Simulation summary

La2N (space group P4/mmm, tetragonal) / DFT-PBEsol / Debye temperature Θ_D from the average sound velocity: 293.4 K
PbGe5Si2 (space group Pmm2, orthorhombic) / GFN1-xTB (tight binding) / Debye temperature Θ_D from the average sound velocity: 254.2 K
SrCaBr2 (space group R-3m, rhombohedral) / DFT-HSE06 / Debye temperature Θ_D from the average sound velocity: 112.0 K
GaAsSSe3 (space group P1, triclinic) / DFT-PBEsol / Debye temperature Θ_D from the average sound velocity: 184.8 K
La2PtCuZn4 (space group Amm2, orthorhombic) / DFT-PBEsol / Debye temperature Θ_D from the average sound velocity: 234.6 K
V2AuCu (space group P4/mmm) / DFT-PBEsol / Debye temperature Θ_D from the average sound velocity: 381.6 K
YAu2 (space group I4/mmm, tetragonal) / DFT (LDA) / Debye temperature Θ_D from the average sound velocity: 227.6 K
Sc2In2Al3N7 (space group R3m, rhombohedral) / DFT-PBEsol / Debye temperature Θ_D from the average sound velocity: 748.7 K
BeZn3SeTe3 (space group R3m, rhombohedral) / DFT-PBEsol / Debye temperature Θ_D from the average sound velocity: 244.7 K
BaSc2Zn2 (space group Cmmm) / DFT-PBEsol / Debye temperature Θ_D from the average sound velocity: 194.0 K
CaMg (space group Cmmm, orthorhombic) / PET-OMAD-S (machine-learned potential) / Debye temperature Θ_D from the average sound velocity: 297.1 K
CsGaNH (space group P3m1, trigonal) / DFT-PBEsol / Debye temperature Θ_D from the average sound velocity: 370.5 K